Computed values

Q: What does HSE give for the neutral Co vacancy (V_Co) (7-fold site) in Co₅Ta₄Sb₅ in I4̄, No. 82 (supercell of 28 atoms)?
A: The computed widest gap near the Fermi level is 0.959 eV and the computed gap between filled and empty levels is 0.000 eV.

Q: What does HISS+SOC give for ScRbCs₂F₆ in Fm3̄m, No. 225?
A: The computed smallest direct gap is 9.729 eV.

Task: estimate the MACE-MPA-0 (machine-learned potential) result for Sn₂Al₃CoSc₃ in P6̄2m, No. 189.
Answer: lowest optical phonon at the zone centre (negative if imaginary) 109.0 cm⁻¹

Q: What does SG4 give for Sn₄TaS₅Se₅ in Cm, No. 8 (remark: doubtful: it includes the strain energy of another functional's geometry)?
A: The formation energy is -0.47 eV per atom.

Task: estimate the TM result for the (110) facet of FeCrSi in F4̄3m, No. 216 (t_film = 5.6 Å) (remark: doubtful).
Answer: magnetic moment 0.53 μB per atom

Task: estimate the GGA-PBEsol result for the neutral As vacancy (V_As) (site 4 of 5) in Al₈PAs₅Sb₂ in Cm, No. 8 (pure-element reservoirs, 32-atom supercell).
Answer: formation energy 3.47 eV

Q: What does GGA-PBEsol give for the (112̄0) facet of AlWN₂ in P3m1, No. 156 (t_film = 6.0 Å)?
A: The electron affinity is 3.87 eV.

Q: What does rMS-RPBEl give for a Bi-for-Te substitution (Bi_Te) (site 3 of 7) in Zn₂Hg₃Cd₂Te₇ in Cm, No. 8 (1 out of 21) (remark: doubtful: it includes the strain energy of another functional's geometry)?
A: The substitution energy is 1.50 eV.

Task: estimate the GGA-PBEsol result for the (010) facet of TiLu₂MgO₆ in P2₁/c, No. 14 (t_film = 5.5 Å).
Answer: ionization energy 5.81 eV

Task: estimate the r2SCAN+rVV10 result for Ni₄SrO₈ in R3̄m, No. 166.
Answer: computed gap between filled and empty levels 0.023 eV

Q: What does HSE give for the (010) surface of RbSbF3Br in P-1 (6.8 Å film)?
A: The electron affinity is 1.69 eV.

Q: What does GGA-PBEsol give for the (112̄0) facet of GaIn₃ScN₅ in R3m, No. 160 (t_film = 3.4 Å)?
A: The surface energy is 1.23 J/m².

Task: estimate the rev-vdW-DF2 result for an ultrathin sheet of HfSHBr in R3m, No. 160 (thickness 1 layer).
Answer: electron effective mass 1.91 electron masses

Task: estimate the CHGNet 0.3.0 (machine-learned potential) result for the (100) facet of Al₂Fe₃ in Fdd2, No. 43 (t_film = 4.3 Å) (remark: doubtful: the cell's symmetry or starting geometry may have kept it from a lower structure).
Answer: surface energy 1.21 J/m²

Q: What does AM05 give for a Sr-for-Y substitution (Sr_Y) (next to 6 Ag and 4 Au) in Ag₃AuY₂ in P4mm, No. 99 (1 out of 8) (remark: doubtful: it includes the strain energy of another functional's geometry)?
A: The substitution energy is 1.06 eV.

Q: What does BEEF-vdW give for the (100) facet of Ru₂BaGe₂ in Fddd, No. 70 (t_film = 11.0 Å)?
A: The density of states within about 0.2 eV of the Fermi level is 0.644 states/eV per atom.